r2SCAN meta-GGA gives a (110)-oriented surface of LuAG (LuAG) (terminated by half a layer of Al over O) a surface energy per unit area of 2.4 J/m².